Simulation summary

Task: estimate the HSE06 result for t-HfO2:Mg (P42/nmc) with 6.25% Mg on the cation sublattice and 3.12% charge-compensating V_O on the O sublattice (fully relaxed, single Hf30Mg2O62 SQS) (remark: not checked against measurements; the tetragonal cell is distorted, and is tetragonal only on average).
Answer: computed band gap (counting any defect levels) 6.0 eV

Task: estimate the transition-state theory on rev-vdW-DF2//r²SCAN+rVV10 result for acetylacetone (enol) adsorbed on TiN(111) with θ(O) = 1 at the next N sites and θ(H) = 1/3 on top of the O (lateral cell area: 0.93 nm²) (remark: not checked against measurements).
Answer: Arrhenius activation energy of molecular desorption (250 °C) 0.86 eV, log10 of the rate constant of molecular desorption in s⁻¹ (150 °C) 7.8, log10 of the rate constant of molecular desorption in s⁻¹ (250 °C) 9.8, log10 of the rate constant of molecular desorption in s⁻¹ (350 °C) 11.1 and log10 of the rate constant of molecular desorption in s⁻¹ (450 °C) 12.1

Task: estimate the RPBE + defect scattering theory result for interstitial S in Ag [Fm-3m].
Answer: residual resistivity in the dilute limit 9.77 μΩ cm per at.%

Task: estimate the r²SCAN result for Y-substituted wurtzite AlN (16.7% cation-site substitution) ((0001) epitaxial film, +2% biaxial strain, alloy modeled by one Al40Y8N48 SQS, polarization reversal of 48 formula units along the lowest path found without constraints) (remark: not checked against measurements).
Answer: switching barrier 56.7 meV per formula unit